First-principles data

| compound | space group | case | functional | remark | result |
|---|---|---|---|---|---|
| CdAg2SiSe2S2 | C2 | - | r²SCAN+SOC | The undoped crystal's own electrons and holes change the coefficient by 10 μV/K or more up to 10¹⁸ per cm³ at 900 K, and the second set's often at heavier doping and lower temperature too. Those values hang on the gap, and on giving electrons and holes the same relaxation time. r2SCAN usually makes a gap too narrow. HSE06 gives these bands a gap of 1.70 eV | undoped Seebeck coefficient with scattering by density of states (600 K) -894 μV/K; undoped Seebeck coefficient with scattering by density of states (900 K) -588 μV/K |
| AlGaCu2S4 | I-4 | - | r2SCAN meta-GGA | without LO-TO splitting | highest zone-center phonon frequency 437 cm-1 |
| CuAu-ordered In0.5Al0.5As | - | - | r²SCAN+rVV10 | - | rms displacement along one axis at 0 K (In) 0.041 Å; rms displacement along one axis at 0 K (Al) 0.053 Å; rms displacement along one axis at 0 K (As) 0.042 Å |
| titanium(IV) fluoride | C2/c | at 300 K | r²SCAN+rVV10 | - | lattice thermal conductivity within one 100 nm grain (a) 1.3 W/(m K); lattice thermal conductivity within one 100 nm grain (b) 1.0 W/(m K); lattice thermal conductivity within one 100 nm grain (c) 2.3 W/(m K) |